{"formula": "amorphous indium-zinc oxide (5:1 In:Zn)", "case": "In atom (bonded to 5 O; 3.90 Å from the defect) at an O vacancy holding two H (charge 0; as two H on metals; the missing O was bonded to 2 In and 1 Zn; nearest metals Zn at 2.0 Å, In at 2.2 Å, In at 2.5 Å, Zn at 2.7 Å and In at 3.5 Å)", "xc": "LAK on r2SCAN geometries", "remark": "such values missed their lab check, which had only other elements; a learned potential made the glass; includes a lasting rearrangement of the glass", "C_Q (e²qQ/h) of ¹¹⁵In [MHz]": 211}